Computed values

When HfSiO4 (Cmmm) is calculated with SCAN, the hole effective mass mh* harmonically averaged over directions is 1.717 m_e.